Computed values

HSE06 predicts that monoclinic PtGeS$_4$ (C2/m, no. 12) has a clamped-ion dielectric permittivity ε(∞) of 8.72, a refractive index (RI) of 2.95, a birefringence Δn of 0.872, a sub-bandgap reflectance of 0.244 and an electronic polarizability of 20.1 Å³ per formula unit.
r²SCAN gives Sm2OS2 (P21/c) an ω$_{LO}$,max of 481 1/cm.